Computed values

a-InGaZnO (In:Ga:Zn = 1:3:6), H atom (neighbours Zn at 1.62 Å (which has 3 O), Zn at 1.92 Å (4 O); nearest O at 2.50 and 2.64 Å) at an O vacancy with one H 2.4 Å away (charge 0; as H on metal; the missing O was bonded to 1 Ga and 2 Zn; the metals nearest to the vacant site are Zn at 1.6 Å, Ga at 1.8 Å, Ga at 2.7 Å, Zn at 2.9 Å and Zn at 3.4 Å) by LAK on r²SCAN geometries (remark: a learned potential made the glass; this form is never the stable one in HSE06) -> integrated s spin density within the atom's PAW sphere 0.009 electrons
a-InGaZnO (In:Ga:Zn = 1:4:1), O atom (of a hydroxyl; neighbours Ga at 1.83 Å (which has 4 O), Zn at 2.01 Å (5 O); H at 1.008 Å; 1.01 Å from the defect) at interstitial H (charge +1; as a hydroxyl; nearest metals Ga at 2.3 Å, Ga at 2.4 Å, Zn at 2.5 Å, Zn at 2.6 Å and Ga at 3.1 Å) by LAK ΔSCF on r²SCAN geometries (remark: a learned potential made the glass; without the cell's charged background, about 0.2 eV higher per unit of positive charge) -> XPS chemical shift ΔE_b of the O 1s level relative to its mean in the defect-free film 1.57 eV
Mg_5 cluster on Ru(0001) with a 1/4 ML (2×2) O overlayer in hcp hollow sites, minimum-energy configuration found, non-reacted with the surface by PBEsol (remark: the same calculation in r2SCAN+rVV10 missed its lab check; a much lower form may have been missed; a larger cell may hold a lower, longer shape; rests on an intact structure that is metastable against reacting with the surface) -> energy gain per atom on clustering of isolated adatoms (positive if clustering is favourable) -0.06 eV, adatom detachment energy (one atom, final state an isolated adatom) -0.09 eV, E/atom above the bulk metal -0.59 eV, E_bind per atom, free-atom reference (positive = stable) 2.30 eV, ΔE of fission into supported clusters of size 3 and 2 -0.23 eV
amorphous Ga-Zn oxide (Ga:Zn = 1:1), Zn atom (bonded to 4 O; to 5 O without the defect; 2.26 Å from the defect) at an O vacancy (charge 0; the missing O was bonded to 2 Ga and 1 Zn; nearest metals Ga at 1.5 Å, Ga at 1.6 Å, Zn at 2.3 Å, Zn at 3.3 Å and Ga at 3.6 Å) by LAK on r²SCAN geometries (remark: such values missed their lab check; a learned potential made the glass) -> nuclear quadrupole coupling constant C_Q of ⁶⁷Zn 22.6 MHz
amorphous SiO2 with 4.1 OH per nm², band of the bend of OH bonded to Si (mixed with the motion of the slab's own bonds; the 3rd highest in wavenumber of 3 such; one mode per cell) at the reacting site before the step O-H* + SiMe3(NMe2) → O-SiMe2(NMe2)* + CH4, 1.5 nm² cell by PBEsol (remark: not checked against measurements; one small patch, and a learned potential made the glass; less sure, as it couples to atoms that were held; rough, from few k-points) -> absolute IR intensity A per cell (E ∥ surface, both directions summed) 360 km/mol
amorphous In-Ga-Zn oxide (In:Ga:Zn = 2:1:3), O atom (bonded to 1 In, 1 Ga and 2 Zn; 2.76 Å from the defect) at an O vacancy holding one H (charge +1; as H on metal; the missing O was bonded to 2 In, 1 Ga and 1 Zn; nearest metals Ga at 1.7 Å, In at 2.2 Å, In at 2.5 Å, Zn at 2.5 Å and Ga at 3.2 Å) by LAK on r²SCAN geometries (remark: such values missed their lab check; a learned potential made the glass) -> ¹⁷O quadrupolar coupling constant C_Q 2.42 MHz
H2O2* dissociation to OOH* + H* on PF3/Rh(111) with 3.0 PF3 species/nm², cell cross-section 1.01 nm^2 by r²SCAN+rVV10//rev-vdW-DF2 (remark: the same calculation in rev-vdW-DF2 missed its lab check on clean surfaces' barriers; only an estimate, as no saddle converged; the slab's lower magnetic state isn't used; further bonds break past the saddle) -> transition-state energy relative to the adsorbed reactant 0.44 eV
a-InGaZnO (In:Ga:Zn = 3:2:1), O atom (bonded to 2 In and 1 Ga at 1.85 to 2.19 Å), quenched sample no. 6, free of defects by HSE06 on r²SCAN geometries (remark: such values missed their lab check; a learned potential made the glass) -> ¹⁷O quadrupolar coupling constant C_Q 4.88 MHz
the reactant complex of the gas-phase protolysis GaF3 + CH3CH(CH3)OH → Ga(CH3CH(CH3)O)F2 + HF, singlet by r²SCAN-D4//ωB97X-D3(BJ) (remark: not checked against measurements) -> enthalpy at 298 K with respect to the infinitely separated reactants -137.7 kJ/mol
amorphous Si2N2O with 1.7 NH2, 3.4 OH and 3.4 NH per nm², etch step (*NH)2(*O)SiF + HCl(g) → (*NH)2SiClF + *OH (HCl breaking the Si-O back bond), at the Si that starts bonded to F at 1.59, O at 1.64, N at 1.69 and N at 1.71 Å, whose 1.64 Å bond breaks, 1.18 nm² cell by RPBE//r²SCAN+rVV10 (remark: r2SCAN+rVV10 missed its lab check on barriers; a higher saddle may lie on the way; its edge-sharing tetrahedra may be unusually reactive; one patch of a glass that a learned potential made; one site of one small amorphous model; the surface is metastable, as it has a lower form) -> barrier height relative to the separated reactants 1.65 eV, ΔE‡_rev 1.45 eV
second transition-state structure of Si-N bond rupture in aqueous Si(NHSiH3)2(NH2)-NH2 (Si₃N₄ cluster) by H3PO4 with the H3O⁺ cation, 3 further explicit waters, etchant at 1 mol/L, its parts already together, associative path; at this point: Si-N breaks by ωB97M-V/SMD//B3LYP-D4 -> Wiberg bond index of the Si–N bond to the leaving group 0.09, IAO partial charge of the central Si 1.80 e, charge of the departing N atom in the intrinsic atomic orbital basis -0.86 e
Cd-doped InAlP2 (P-4m2, 3.12% of In sites substituted, 3.4×10²⁰ cm⁻³), chemically ordered alloy, periodic neutral impurities, r2SCAN lattice of the undoped host by r2SCAN (remark: not checked against measurements) -> spin–orbit coupling (SOC) contribution to the depth of E_F below the valence band top for the pure host with rigid bands at the same hole density 0.024 eV
Ta2C (space group P-3m1), Os migration by the vacancy mechanism, on Ta's site, paired with a vacancy of Ta by PBEsol on r²SCAN geometries (remark: not checked against measurements) -> solute–vacancy binding energy (positive = attractive) 0.34 eV
a single Ir adatom at a B step (with a triangular microfacet) of Re(0001) by transition-state theory on PBEsol with r²SCAN+rVV10's prefactor (remark: the same calculation in r2SCAN+rVV10 missed its lab check on barriers) -> edge-diffusion jump rate per path along the base of the step at 25 °C 0.012 s⁻¹, edge-diffusion jump rate per path along the base of the step at 100 °C 7.7 s⁻¹, edge-diffusion jump rate per path along the base of the step at 250 °C 13000 s⁻¹, edge-diffusion jump rate per path along the base of the step at 400 °C 770000 s⁻¹
fluorinated wurtzite ZnO(10-10), with 11.9 F per nm², surface Zn atom (bonded to F, and to C of the adsorbate; 0.4 Å above the adsorbate-free surface's top heavy atom) beside reacted GaMe3 (split into C2H6Ga (on F and O) and CH3 (on Zn)), coverage 0.75 per nm² by r²SCAN ΔSCF on r²SCAN+rVV10 geometries (remark: its lab check passed, but had no case like this; the surface is metastable, as it has a lower form; its calibration, in a metal, may not carry over; other products may be lower) -> E_B(Zn 2p3/2) (adsorbate-free surface E_vac = 0, calibrated to one experimental line) 1029.26 eV
gaseous InMe2(PH3), name: dimethyl(phosphine)indium by G0W0@ωB97X-D3(BJ)//ωB97X-D3(BJ) (remark: not checked against measurements) -> vertical ionization energy from occupied level 1 (counted from the HOMO, degenerate levels as one) 6.2 eV, vertical ionization energy from occupied level 2 (counted from the HOMO, degenerate levels as one) 8.6 eV, vertical ionization energy from occupied level 3 (counted from the HOMO, degenerate levels as one) 9.0 eV, vertical ionization energy from occupied level 4 (counted from the HOMO, degenerate levels as one) 10.1 eV, vertical ionization energy from occupied level 5 (counted from the HOMO, degenerate levels as one) 10.4 eV, vertical ionization energy from occupied level 6 (counted from the HOMO, degenerate levels as one) 12.7 eV
clean Si(001)-(2×1) whose top two atomic layers are Ge, reaction SiH3CH3(g) → SiH2CH3* + H* (dissociative adsorption) at the two atoms of one dimer (bare Ge and bare Ge), periodic surface cell, 2.36 nm² by HSE06-D3(BJ)//r²SCAN+rVV10 (remark: not checked against measurements) -> adsorption energy prior to reaction, negative for binding -0.58 eV, reaction energy relative to the separated reactants -1.69 eV
interstitial H near the interface of Al2SiO5 on GaN(0001), 3.3 Å into the amorphous Al2SiO5 from interface 2, the N face, (000-1), of GaN against Al2SiO5, bonded to 1 O at charge +1, bonded to 2 Al at charge -1 by HSE06 (remark: one site in one model; this method missed its lab check) -> isotropic 1H hyperfine parameter at the most spin-polarized atom in charge state 0 1438.6 MHz
amorphous In-Ga-Zn oxide (In:Ga:Zn = 3:1:1), O atom (of a hydroxyl; neighbours In at 2.10 Å (which has 5 O), Zn at 2.24 Å (4 O), In at 2.28 Å (6 O); H at 0.975 Å; 0.97 Å from the defect) at interstitial H (charge -1; as a hydroxyl; nearest metals Ga at 2.5 Å, In at 2.6 Å, In at 2.7 Å, Zn at 2.8 Å and In at 2.8 Å) by r2SCAN (remark: not checked against measurements; a learned potential made the glass; it may ionize in a larger cell; metals trap two of the electrons, and in HSE06 such forms are almost never as stable as charge +1; without the cell's charged background, about 0.2 eV higher per unit of positive charge; with the core hole its sign may differ) -> O 1s BE shift (initial state only) vs. mean O BE of the defect-free film 0.59 eV, initial-state O 1s core-level shift (CLS) from the same atom's binding energy in the pristine structure 0.42 eV
Ni_i in amorphous In2O3, charge state +3, averaged over cells by r2SCAN (remark: a learned potential made the glass) -> Q_Bader(Ni) at the saddle point of the migration path 1.21 e, N↑ − N↓ at the saddle point of migration 1 Bohr magnetons, distance between Ni and the closest neighboring atom in the activated state of migration 1.73 Å, glass strain energy at the top of the migration barrier 5.24 eV
ZrSiO4 (space group I41/amd, no. 141), La_Zr defect, μ_tot(q = 0) = 1 μB, μ_tot(q = -1) = 0 μB by HISS (remark: the carrier changes its orbital on the way; such barriers missed their lab check, and real ones can be far lower) -> Marcus barrier for valence-band hole capture by the -1 charge state 0.04 eV
Cu (space group Fm-3m), cleavage through a sheet of interstitial N in the (100) plane, 3.92 N per nm² or 1 per 4 primitive cells of the plane, neutral cell, cut between atomic planes 1.79 Å apart by r2SCAN (remark: not checked against measurements) -> W_sep(with N) − W_sep(pure) per N atom for rigid cleavage -1.48 eV, theoretical cohesive strength for rigid-block separation 18.7 GPa, relative shift of the maximum traction from the pure-crystal value -20.4 %
reaction 3 HfCl4(g) + 4 NH3(g) → Hf3N4(s) + 12 HCl(g) by r²SCAN+rVV10//rev-vdW-DF2 (remark: this method missed its lab check, putting depositions too far uphill) -> reaction energy (electronic) 8.38 eV, free energy change of the reaction at 200 °C, 1 bar of each gas 4.75 eV, free energy change of the reaction at 300 °C, 1 bar of each gas 4.23 eV, free energy change of the reaction at 400 °C, 1 bar of each gas 3.70 eV
CoSi (space group P213, no. 198), I bound to the Si vacancy, I coordinated by 7 Co and 6 Si, vacancy formation energy included, I from HI releasing H2, removed Si referenced to elemental Si by RPBE on rescaled r²SCAN geometries (remark: not checked against measurements) -> energy of solution ΔE_sol (ZPE not included) 6.15 eV, ZPE-corrected solution energy (ZPE from r2SCAN) 6.19 eV